{"formula": "θ-alumina", "sg": "No. 12", "case": "Ti_Al, 4i site, fractional coordinates 0.34, 0, 0.18, growth regime where this defect forms most readily", "xc": "r2SCAN with HSE06 band edges", "defect formation energy at mid-gap [eV]": 0.13}
{"formula": "Au1 I4 K1 O12", "sg": "No. 1", "xc": "r2SCAN", "RMS atomic displacement (K, a axis, 298 K) [Å]": 0.137, "rms displacement u_rms of K along [010] at T = 298 K [Å]": 0.125, "rms vibrational amplitude of potassium in the c direction at 298 K [Å]": 0.178, "RMS atomic displacement (Au, a axis, 298 K) [Å]": 0.113, "rms displacement u_rms of Au along [010] at T = 298 K [Å]": 0.099, "rms vibrational amplitude of gold in the c direction at 298 K [Å]": 0.094}
{"formula": "FeOF (iron oxyfluoride)", "sg": "No. 59", "xc": "r2SCAN", "Curie–Weiss temperature [K]": -708}
{"formula": "CoRuIr6", "sg": "P4/mmm", "xc": "r2SCAN", "Ru-site field-gradient asymmetry parameter": 0.82}
{"formula": "Bi12MnO20", "sg": "C2", "xc": "r2SCAN + SOC", "orbital magnetic moment of manganese with spins along [0.62 0 1] [μ_B]": -0.022}
{"formula": "C3 Fe1 N3 Sr3", "sg": "No. 147", "xc": "r2SCAN", "average Bader volume of Sr [Å^3]": 19.1, "average Bader volume of Fe [Å^3]": 20.2, "average Bader volume of C [Å^3]": 12.2, "average Bader volume of N [Å^3]": 20.4}
{"formula": "Ca2 Mn1 Pd9", "sg": "No. 123", "xc": "r2SCAN + SOC", "magnetocrystalline anisotropy energy per unit volume [MJ/m³]": -0.017, "magneto-crystalline anisotropy energy E_MCA [meV per magnetic atom]": -0.021}
{"formula": "Ba3 C3 Co1 N3", "sg": "No. 176", "case": "temp. 300 K", "xc": "r2SCAN", "heat-capacity-weighted anharmonic phonon linewidth as a percentage of frequency": 1.5}
{"formula": "As1 Ba1 Co2 Ge1", "sg": "No. 107", "xc": "r2SCAN + SOC", "magnetocrystalline anisotropy energy per unit volume [MJ/m³]": 0.72, "magneto-crystalline anisotropy energy E_MCA [meV per magnetic atom]": 0.22}
{"formula": "Ba1 Fe4 O8 Sr1", "sg": "No. 162", "xc": "r2SCAN + SOC", "magnetocrystalline anisotropy energy per unit volume [MJ/m³]": 0.080, "magneto-crystalline anisotropy energy E_MCA [meV per magnetic atom]": 0.026}
{"formula": "Ir1 Rh1 Si2 Zn4", "sg": "No. 187", "case": "193Ir Mössbauer parameters", "xc": "r2SCAN", "quadrupolar splitting for Ir [mm/s]": -0.14, "electric field gradient (EFG) Vzz at iridium nuclei [×10²¹ V/m²]": -0.93, "Ir-site field-gradient asymmetry parameter": 0.00}
{"formula": "Mn1 Rb1 Te2", "sg": "No. 119", "xc": "r2SCAN + SOC", "orbital moment per Mn atom (M ∥ c) [μ_B]": 0.056, "orbital moment per Te atom (M ∥ c) [μ_B]": 0.057, "orbital moment of Te for a-axis magnetisation [μ_B]": 0.065}
{"formula": "Ca3Cu2Zn2P4", "sg": "P-3m1", "xc": "HSE06 + SOC", "thermoelectric power of the undoped crystal parallel to the a axis at 300 K [μV K⁻¹]": 643, "thermoelectric power of the undoped crystal parallel to the c axis at 300 K [μV K⁻¹]": -810}
{"formula": "Mo1 Pt5", "sg": "No. 65", "xc": "r2SCAN", "electric field gradient (EFG) Vzz at molybdenum nuclei [×10²¹ V/m²]": 0.49, "Mo-site field-gradient asymmetry parameter": 0.90, "magnitude of the Mo quadrupole coupling constant [MHz]": 0.262, "position of the highest-frequency peak in the molybdenum NQR spectrum [MHz]": 0.070}
{"formula": "Au2 Ba5 Ga1", "sg": "No. 140", "xc": "r2SCAN", "electric field gradient (EFG) Vzz at gold nuclei [×10²¹ V/m²]": 16.1, "Au-site field-gradient asymmetry parameter": 0.91, "magnitude of the Au quadrupole coupling constant [MHz]": 213, "position of the highest-frequency peak in the gold NQR spectrum [MHz]": 120}
{"formula": "Y2ScPt4Ga3", "sg": "P-4m2", "xc": "r2SCAN", "universal elastic anisotropy index": 1.9}
{"formula": "Ni1 Pd2", "sg": "No. 71", "xc": "r2SCAN", "E above hull [meV/atom]": 34, "cohesive energy of the solid [eV atom⁻¹]": 4.27, "D(EF) [per eV per atom]": 0.79, "bare electronic specific heat coefficient γ [mJ/(mol K²)]": 5.61}
{"formula": "Ag2 O4 Sc1 Y1", "sg": "No. 164", "case": "conduction electrons", "xc": "HSE06 + SOC", "Seebeck coefficient S at T = 900 K and doping concentration 1e+21 cm⁻³ [μV K⁻¹]": -98}
{"formula": "Cr1 In2 O6 Zn1", "sg": "No. 1", "xc": "r2SCAN + SOC", "orbital magnetic moment of chromium with spins along [1 −0.95 0.15] [μ_B]": -0.038, "orbital magnetic moment of chromium with spins along [0.77 1 0.66] [μ_B]": -0.034}
{"formula": "ordered AlSb0.125As0.875", "sg": "No. 216", "case": "Sb_Al, 16e site (0.62, 0.62, 0.62)", "xc": "DD-RSH-CAM", "remark": "further charges may be stable", "charge-state transition level (+2/+1) referenced to the VBM [eV]": 0.71, "charge-state transition level (+2/+1) under the CBM [eV]": 1.10, "charge-state transition level (+1/0) referenced to the VBM [eV]": 1.14, "charge-state transition level (+1/0) under the CBM [eV]": 0.67}
{"formula": "Bi1 In2 Y5", "sg": "No. 140", "xc": "r2SCAN", "magnon stiffness constant D [meV Å²]": 1040, "exchange stiffness parameter [pJ/m]": 3.8}
{"formula": "Au1 Ba1 Ca2 Sr1", "sg": "No. 123", "xc": "r2SCAN", "magnitude of the Sr quadrupole coupling constant [MHz]": 69.2, "position of the highest-frequency peak in the strontium NQR spectrum [MHz]": 11.5, "electric field gradient (EFG) Vzz at calcium nuclei [×10²¹ V/m²]": -4.32, "Ca-site field-gradient asymmetry parameter": 0.01, "magnitude of the Ca quadrupole coupling constant [MHz]": 4.26, "position of the highest-frequency peak in the calcium NQR spectrum [MHz]": 0.914}
{"formula": "O10 Tm3 U2", "sg": "No. 12", "xc": "r2SCAN+U shifted to the HSE06 gap", "zero-frequency electronic refractive index": 2.48, "high-frequency relative permittivity": 6.26, "refractive index at 589 nm": 2.14, "optical anisotropy Δn in the long-wavelength limit": 0.681, "optical anisotropy Δn (589 nm)": 0.470, "threshold energy for direct absorption of 1 per micrometer [eV]": 1.76}
{"formula": "Ir1 Sb1 Sr1", "sg": "No. 12", "case": "193Ir Mössbauer parameters", "xc": "r2SCAN+rVV10", "quadrupolar splitting for Ir [mm/s]": 4.59, "electric field gradient (EFG) Vzz at iridium nuclei [×10²¹ V/m²]": 28.0, "Ir-site field-gradient asymmetry parameter": 0.63}